Calculated properties

Within PBEsol, the orthorhombic strontium zirconium trioxide (100) surface (space group Pnma) (11.8 Å thin film) is found to have a conduction band minimum below the vacuum level of 2.26 eV.
the Ge3Si (11-20) surface (space group R3m) (4.0 Å film with H-terminated surfaces) was studied in LDA, where its conduction band minimum below the vacuum level equals 3.11 eV.
Within LDA, the beta-trisilicon tetranitride (0001) surface (4.4 Å thin film) is found to have a conduction band minimum below the vacuum level of 4.86 eV. In the lab, Si3N4 (amorphous) shows an electron affinity of 2.1 eV.
The (110) surface of zinc-blende SiGe (space group F-43m) (5.9 Å film, hydrogen-capped) was studied in HSE06@PBE, where its conduction band minimum below the vacuum level equals 2.88 eV.
Within PBE, the B1 aluminium nitride (110) surface (15.7 Å thin film) is found to have a conduction band minimum below the vacuum level of 3.28 eV. Experimentally, AlN (phase not stated) has an electron affinity of 1.9 eV (clean surface, approximate).
Within HSE06@PBE, the ZnMgO2 (11-20) surface (space group R3m) (6.5 Å thin film) is found to have a conduction band minimum below the vacuum level of 3.36 eV.
the Zn2Hg3SeTe4 (010) surface (space group Cm) (6.7 Å thin film) was studied in r2SCAN, where its conduction band minimum below the vacuum level equals 4.08 eV.
Lead substituting for gallium (Pb_Ga) in a sheet of gallium monoselenide (biaxially strained in plane by +2%, doped at 1 in 18) was studied in r2SCAN, where its conduction band minimum below the vacuum level equals 4.46 eV.
A two-dimensional crystal of PbGeBr2I2 (space group P2/m) (3 layers thick) was studied in LDA, where its conduction band minimum below the vacuum level equals 4.42 eV.
A (10-10)-oriented slab of zinc monoxide (~8 Å thick) was studied in AM05, where its conduction band minimum below the vacuum level equals 4.67 eV.
The (10-11) surface of Ta2VN3 (space group P-62m) (4.8 Å film) was studied in PBE, where its conduction band minimum below the vacuum level equals 3.91 eV.
Within PBE, the (11-20) surface of ZnHfO3 (space group R3c) (10.6 Å film) is found to have a conduction band minimum below the vacuum level of 3.40 eV.